At the r²SCAN+rVV10 level, K2USnSe4 (No. 10) shows a nearest neighbours (U–Se) of 2.80 Å, a nearest neighbours (Sn–Se) of 2.99 Å and a nearest neighbours (K–Se) of 3.23 Å. According to r²SCAN+rVV10, FrRb2I3 (No. 164) has a field gradient Vzz (Fr) of -7.53 ×10²¹ V/m², a field gradient's asymmetry (Fr) of 0.00, a field gradient Vzz (Rb) of 0.51 ×10²¹ V/m², a field gradient's asymmetry (Rb) of 0.00, a quadrupole coupling size (Rb) of 1.66 MHz and a highest NQR line (Rb) of 0.828 MHz. At the DFT (r2SCAN) level, Fe2ZrIn (Pmma) shows a net moment of 0.00 μB/atom. At the DFT (r2SCAN) level, MnNi2Rh (No. 123) shows a log moment slope with log volume of 1.47 and a hydrostatic bulk modulus of 175 GPa.